Computed values

Compound	Space group	Functional	Average of the 7 shortest interatomic distances from the La site [Å]
La3YO8	Cm, #8	hybrid DFT (HSE06)	2.484